Simulation summary

Pd7Li in Fm-3m / r2SCAN / B0: 161 GPa
Sc4SeS5 in C2/m / r2SCAN / computed minimum direct energy gap: 0.44 eV